Computed values

Task: estimate the r2SCAN result for Sn6SSe3Te2 (space group C2/m) (-2.4% biaxial strain in the (001) plane).
Answer: maximum first-shell Te–neighbour separation r_max 3.126 Å and ε_⊥ (normal to the (001) plane) 2.113 %

Task: estimate the PBEsol result for ordered Zn0.5Hg0.5Se0.75Te0.25 (space group Pm, monoclinic) (-2.4% [100] uniaxial strain).
Answer: maximum first-shell Te–neighbour separation r_max 2.745 Å and mean strain normal to the load axis 0.806 %

Task: estimate the PBE+D3(BJ) result for ordered W0.75Mo0.25Te2 (space group Pm, monoclinic) (at a pressure of 1.5 GPa).
Answer: maximum first-shell Te–neighbour separation r_max 2.804 Å and change in cell volume -2.823 %

Q: What does PBEsol give for Ti5Te2Se2 (space group C2/m) (-2.4% biaxial strain in the (100) plane)?
A: The maximum first-shell Te–neighbour separation r_max is 2.909 Å and the ε_⊥ (normal to the (100) plane) is 1.908 %.

Task: estimate the PBEsol result for Cd1 Hg2 Te3 (space group Imm2, orthorhombic) (biaxially strained by -2% in the (010) plane).
Answer: maximum first-shell Te–neighbour separation r_max 2.809 Å and ε_⊥ (normal to the (010) plane) 1.953 %

Task: estimate the PBE+D3(BJ) result for Bi1 Ta1 Te4 (space group Pmn2_1, orthorhombic) (biaxially strained by -0.8% in the (001) plane).
Answer: maximum first-shell Te–neighbour separation r_max 3.103 Å and ε_⊥ (normal to the (001) plane) 0.965 %

Q: What does PBE give for Mg2Cd4ZnHgTe8 (space group Imm2) (+2% biaxial strain in the (001) plane)?
A: The maximum first-shell Te–neighbour separation r_max is 2.897 Å and the ε_⊥ (normal to the (001) plane) is -2.589 %.

Task: estimate the r2SCAN result for ordered InSe0.125S0.125Te0.75 (space group Cmm2, orthorhombic) (at a pressure of 2 GPa).
Answer: maximum first-shell Te–neighbour separation r_max 2.820 Å and change in cell volume -7.410 %